Calculated properties

ωB97M-V/SMD//B3LYP-D4 predicts that the transition state in the aqueous cleavage of the In-N bond of In(OH)F(H2O)-NHIn(OH)2(H2O) (a cluster model of InN) by water (3 further explicit waters, in pure water, hydrolysis; at this point: In-N breaks) has a In-N Wiberg bond order (bond to the leaving group) of 0.07, an intrinsic atomic orbital charge on the central In of 1.62 e and an intrinsic atomic orbital charge on the leaving N of -1.02 e.
ωB97M-V/SMD//B3LYP-D4 gives the transition state in the aqueous cleavage of the In-N bond of In(OH)2(H2O)-NHIn(OH)2(H2O) (a cluster model of InN) by water (3 further explicit waters, in pure water, hydrolysis; at this point: In-N breaks) a In-N Wiberg bond order (bond to the leaving group) of 0.08, an intrinsic atomic orbital charge on the central In of 1.58 e and an intrinsic atomic orbital charge on the leaving N of -1.02 e.
ωB97M-V/SMD//B3LYP-D4 predicts that TS1 for In-N cleavage of In(OH)₂(H₂O)-NHIn(OH)₂(H₂O) (InN cluster model) by HF + H₃O⁺ in aqueous solution (3 further explicit waters, etchant at 1 mol/L, its parts already together, a path on which the metal first binds the new group; at this point: In-F forms) has a In-N Wiberg bond order (bond to the leaving group) of 0.45, an intrinsic atomic orbital charge on the central In of 1.58 e, an intrinsic atomic orbital charge on the leaving N of -1.00 e and a In-F Wiberg bond order (forming bond) of 0.09.
ωB97M-V/SMD//B3LYP-D4 predicts that the second intermediate in the aqueous cleavage of the In-N bond of [In(OH)3-NH2]⁻ (a cluster model of InN in an alkali) by HF2⁻ (3 further explicit waters, etchant at 1 mol/L, a path on which the metal first binds the new group; at this point: with the bond whole and a new group other than water on the metal) (remark: continuum solvation is poor at so high a charge) has a In-N Wiberg bond order (bond to the leaving group) of 0.31, an intrinsic atomic orbital charge on the central In of 1.53 e and an intrinsic atomic orbital charge on the leaving N of -0.81 e.